Computed values

We ran PBE on O_i× in pyrite-type GeO2 (24-atom supercell) and found that its largest shift of a host atom is 0.566 Å. When Co substituting for Cu in Ni3Cu3Sn2 (space group P-6m2) (16.7% Co) is calculated with PBEsol, the density of states within about 0.4 eV of the Fermi level is 0.602 states/eV per atom and the spin polarisation near the Fermi level is -4.66 %. We ran rev-vdW-DF2 on a neutral Ge vacancy in a sheet of GeSb2S4 (28-atom cell) (remark: doubtful) and found that its ionization potential is 6.1 eV. We ran PBEsol on a (11-20)-oriented surface of Ga2AlP2As (space group P3m1) (d_slab = 3.9 Å) and found that its mean distance to the nearest neighbour is 2.312 Å, its distance between the film's outermost nuclei is 2.598 Å and its shortest distance between two atoms is 2.285 Å.